Within r²SCAN+rVV10, a C atom (in C5H7O2; bonded to H and 2 C) of reacted acetylacetone (enol) (split into C5H7O2 (on Mg) and H (on O)) on bare MgO(100) surface (areal coverage of 0.71 per square nanometer) (remark: other products may be lower) is found to have a bond distance R(C–H) of 1.08 Å, a bond distance R(C–C) of 1.40 Å and a Δz above the uppermost heavy atom of the adsorbate-free surface of 3.6 Å.
Within DFT-HSE06, an O atom (bonded to 3 Hf at 2.04 to 2.14 Å; 6.0 Å into the monoclinic HfO2 from the interface) in a stack of monoclinic HfO2(001) on amorphous SiO2 (remark: one small model of the interface) is found to have a ground-state O partial charge from intrinsic atomic orbitals of -0.76 e.
Within DFT (LDA), planar-constrained hexagonal h-AlN with 16.7% of the cations replaced by La (in-plane lattice fixed to that of wurtzite (0001) at 0% biaxial strain, one Al40La8N48 special quasirandom structure) (remark: not checked against measurements) is found to have an energy relative to the wurtzite film of 424.4 meV per formula unit.
The reaction O-Mg(C5H5)* + H2O → O-Mg(OH)* + CpH (co-reactant's ligand exchange; following O-H* + MgCp2 → O-Mg(C5H5)* + CpH; the grafted Mg is bonded to one O and one OH of the surface) on low-cristobalite SiO2(101) with 4.9 single silanol groups per square nanometre (1.63 nm² surface cell) was studied in transition-state theory on rev-vdW-DF2//r²SCAN+rVV10 (remark: r2SCAN+rVV10 missed its lab check on barriers; the products lie above the transition state), where its log10 of the rate constant in s⁻¹ from the adsorbed state at 100 °C equals 7.2, its log10 of the rate constant in s⁻¹ from the adsorbed state at 200 °C equals 8.4, its log10 of the rate constant in s⁻¹ from the adsorbed state at 300 °C equals 9.2 and its log10 of the rate constant in s⁻¹ from the adsorbed state at 400 °C equals 9.7.